Mg3Ni4Sc(110) slab in P4/mmm, thickness t = 10.9 Å | r²SCAN | density of states within about 0.2 eV of the Fermi level 0.477 states/eV per atom
C3OSTi6 in C2 | HSE06 | volume 11.8 Å³/atom
I4MgRb2 in I4/mmm | r²SCAN | energy of formation -1.62 eV/atom
rock-salt strontium oxide in Fm-3m | GW (G0W0@HSE06) | calculated widest gap near the Fermi level 5.296 eV | calculated gap between filled and empty levels 5.296 eV; vs lab value: band gap = 5.9 eV (rock-salt)
Cd4Se2Te3Zn in R3m | PET-OMat-S+D3(BJ) (machine-learned potential) (remark: without LO-TO splitting) | top optical phonon 214 cm-1
TiCuAl6 in P4/mmm, Mg substituting for Ti, 1 in 4 | r²SCAN | lattice constant a 3.921 Å | lattice constant c 8.012 Å | mean distance from the doped site to its 12 nearest neighbours 2.850 Å | change in volume per atom 1.804 %
AgHg2AlS4 in Ama2 | r²SCAN | hole mass (harmonic mean over directions) 0.351 m_e
Hg4Se2Te5Zn3 in Cm, substitutional Li on the Hg site (LiHg) (site 3 of 4), 1 of 12 replaced | r²SCAN | lattice constant a 7.586 Å | lattice constant b 4.380 Å | lattice constant c 25.59 Å | mean distance from the doped site to its 4 nearest neighbours 2.614 Å | change in volume per atom -1.650 %
LaRhSn2 in Cmcm, (100) surface, 6.8 Å film | r²SCAN | mean distance to the nearest neighbour 2.742 Å | distance between the film's outermost nuclei 4.967 Å | shortest distance between two atoms 2.544 Å
V4W5(100) slab in I4/mmm, thickness t = 9.2 Å | HSE06 | work function 3.39 eV
Pb3SeTe2 in Pmmn, (100) surface, 8.9 Å film | HSE03 | calculated smallest direct gap 1.303 eV
Al3PtRu4Ti2 in R3m | PBEsol | energy of formation -0.85 eV/atom
Al5In in P4/mmm, neutral In antisite on the Al site (InAl) (site 3 of 3), 54 atoms/cell | r²SCAN | mean outward shift of the defect site's first shell of neighbours 0.068 Å | largest shift of a host atom 0.102 Å
Ni4In6BiSb in Amm2 | HSE06 (remark: doubtful: it includes the strain energy of another functional's geometry) | energy of formation -0.15 eV/atom
NaCl-type indium monoselenide, substitutional vanadium on the In site, doped with 12.5% vanadium | BEEF-vdW | spin polarisation near the Fermi level 2.13 % | largest spin moment on one atom 2.256 μB
α-V2O5 in Pmmn, P substituting for O (2-fold site), 5% P | r²SCAN | net spin moment of the cell 3 μB | largest spin moment on one atom 0.712 μB
CsCl-type InRh, substitutional Si on the Rh site (SiRh), 1 of 16 replaced | PBEsol | substitution energy 2.41 eV
GaYZr2(110) slab in Cmcm, thickness t = 8.3 Å | LDA | density of states within about 0.2 eV of the Fermi level 1.174 states/eV per atom
Cs2MgSnTe4(100) slab in I-42m, thickness t = 13.6 Å | HSE06 | surface energy 0.15 J/m2
CrFrSe2(11-20) slab in R3m, thickness t = 7.7 Å | r²SCAN | mean distance to the nearest neighbour 2.695 Å | distance between the film's outermost nuclei 8.722 Å | shortest distance between two atoms 2.376 Å
RhTaZr2 in P4/mmm | LDA (remark: doubtful: it includes the strain energy of another functional's geometry) | energy of formation -0.35 eV/atom
C2Mn4PtV in Immm | r²SCAN | elastic Debye temperature 609.1 K
Nb3W4Mo4 in C2/m | PBEsol | density of states within about 0.4 eV of the Fermi level 0.483 states/eV per atom
Ga2InTi5 in I4/mcm, neutral In antisite on the Ti site (InTi) (14-fold site), 32-atom supercell, elemental reference states | r²SCAN | defect formation energy 0.48 eV
AgP2ScSe6, substitutional S on the Se site (SSe) in a sheet, 1 of 18 replaced | TM | electron affinity 4.01 eV
SSc2 in P63/mmc | PET-OMat-S (machine-learned potential) | energy of formation -1.16 eV/atom
LaRhGa4Si2 in P4/mmm | BEEF-vdW | volume 18.9 Å³/atom
MoO12W4 in I4/mmm, substitutional Ta on the W site (TaW), 1 of 8 replaced | HSE06 (remark: doubtful: the cells may differ in a second way, such as a distortion that only some of them made, so their differences needn't come from the stated change) | substitution energy -3.47 eV
Ga3Nb5(101) slab in I4/mcm, thickness t = 9.0 Å | HSE06 | density of states within about 0.2 eV of the Fermi level 0.649 states/eV per atom
Pd4Ru3 in C2/m | LDA (remark: doubtful: it includes the strain energy of another functional's geometry) | energy of formation 0.15 eV/atom
Al3N7Sc4 in Cm, neutral Sc-site vacancy (VSc) (site 1 of 4), 42 atoms/cell | r²SCAN | mean outward shift of the defect site's first shell of neighbours 0.128 Å | largest shift of a host atom 0.196 Å
Ag2BBaSe4 in I-42m, substitutional C on the B site (CB), 1 of 4 replaced | HSE06 | density of states within about 0.4 eV of the Fermi level 0.270 states/eV per atom